DFT results

When a (110)-oriented surface of cubic RhCoAl2 (Fm-3m) (8.2 Å film) is calculated with GGA-PBEsol, the density of states N(E) averaged over approximately EF ± 0.2 eV is 0.575 states/eV per atom.
When a (110)-oriented surface of tetragonal TaW2Mo4 (I4mm) (11.1 Å film) is calculated with HSE (remark: doubtful), the density of states N(E) averaged over approximately EF ± 0.2 eV is 0.545 states/eV per atom.
We ran r²SCAN on the (110) surface of NbWO4 (I41md) (9.8 Å film) and found that its density of states N(E) averaged over approximately EF ± 0.2 eV is 0.252 states/eV per atom.
When the (0001) surface of ZrZn3 (P63/mmc) (6.5 Å film) is calculated with WC (remark: doubtful), the density of states N(E) averaged over approximately EF ± 0.2 eV is 0.664 states/eV per atom.
When a thin (100)-oriented layer of AgAl (about 9 Å thick ({110} on the underlying cubic axes), with Sn for the outermost Al) is calculated with r²SCAN (remark: doubtful), the density of states N(E) averaged over approximately EF ± 0.2 eV is 0.305 states/eV per atom.
We ran HSE on a (10-10)-oriented surface of hexagonal NbIrIn (P-62m) (13.3 Å film) and found that its density of states N(E) averaged over approximately EF ± 0.2 eV is 0.380 states/eV per atom.
We ran GGA-PBEsol on a thin (100)-oriented layer of La2SnSe5 (about 12 Å thick (on the ordered crystal's own axes), with S for the outermost Se) and found that its density of states N(E) averaged over approximately EF ± 0.2 eV is 0.140 states/eV per atom.
When a thin (101)-oriented layer of V6Ga2C (about 9 Å thick (on the ordered crystal's own axes)) is calculated with r²SCAN (remark: doubtful: the average over energy may be far from the value at the Fermi level itself, and can even change the other way), the density of states N(E) averaged over approximately EF ± 0.2 eV is 0.730 states/eV per atom.
We ran HISS+SOC on a (100)-oriented surface of tetragonal ZrNiCuSi2 (I-4m2) (7.4 Å film) and found that its density of states N(E) averaged over approximately EF ± 0.2 eV is 0.443 states/eV per atom.
When a (110)-oriented surface of tetragonal Ta5W (P4/mmm) (4.6 Å film) is calculated with HISS (remark: doubtful), the density of states N(E) averaged over approximately EF ± 0.2 eV is 0.952 states/eV per atom.
When a (001)-oriented surface of orthorhombic BaMgAg (Pnma) (17.9 Å film) is calculated with GGA-PBEsol (remark: doubtful), the density of states N(E) averaged over approximately EF ± 0.2 eV is 0.756 states/eV per atom.
We ran HSE03 on a (001)-oriented surface of orthorhombic NbCoGe (Pnma) (10.6 Å film) and found that its density of states N(E) averaged over approximately EF ± 0.2 eV is 0.489 states/eV per atom.
We ran r²SCAN on tetragonal Sn4PSe3 (I4/mmm) and found that its density of states N(E) averaged over approximately EF ± 0.2 eV is 0.368 states/eV per atom.
We ran GGA-PBEsol on a (110)-oriented surface of cubic YScIrZn (F-43m) (7.1 Å film) and found that its density of states N(E) averaged over approximately EF ± 0.2 eV is 0.760 states/eV per atom.
We ran BEEF-vdW on a (010)-oriented surface of monoclinic Ba2Pt2In (C2/c) (12.4 Å film) and found that its density of states N(E) averaged over approximately EF ± 0.2 eV is 0.547 states/eV per atom.
When a (001)-oriented surface of monoclinic La2Rh2Zn (C2/c) (11.5 Å film) is calculated with BEEF-vdW, the density of states N(E) averaged over approximately EF ± 0.2 eV is 0.676 states/eV per atom.
We ran DFT-LDA on LaIrRhSnP (P4/nmm) and found that its density of states N(E) averaged over approximately EF ± 0.2 eV is 0.422 states/eV per atom.
When trigonal SrY2S3 (P-3m1) is calculated with GGA-PBEsol, the density of states N(E) averaged over approximately EF ± 0.2 eV is 0.330 states/eV per atom, the GH is 45.79 GPa, the Hill-averaged Young's modulus is 116.0 GPa, the C11 is 138.7 GPa, the C12 is 47.30 GPa and the C13 is 61.14 GPa.
We ran HISS on the (10-10) surface of LaScCu4 (P6/mmm) (3.7 Å film) (remark: doubtful) and found that its density of states N(E) averaged over approximately EF ± 0.2 eV is 0.598 states/eV per atom.
When the (110) surface of CoPt2Ni (Pmm2) (4.3 Å film) is calculated with r²SCAN, the density of states N(E) averaged over approximately EF ± 0.2 eV is 0.975 states/eV per atom, the degree of spin polarisation around EF is -60.66 % and the maximum local spin moment is 2.300 μ_B.
We ran HSE on hexagonal Y6Ga2Al (P-62m) and found that its density of states N(E) averaged over approximately EF ± 0.2 eV is 1.013 states/eV per atom.
We ran HSE on the (010) surface of Ti3Ru (Cmcm) (4.4 Å film) and found that its density of states N(E) averaged over approximately EF ± 0.2 eV is 0.849 states/eV per atom.
We ran GGA-PBEsol on a (100)-oriented surface of monoclinic YAu3Ga2 (C2/m) (15.2 Å film) (remark: doubtful) and found that its density of states N(E) averaged over approximately EF ± 0.2 eV is 0.393 states/eV per atom.
When a (0001)-oriented surface of rhombohedral Ir4Ni (R-3m) (10.7 Å film) is calculated with GGA-PBEsol, the density of states N(E) averaged over approximately EF ± 0.2 eV is 1.634 states/eV per atom.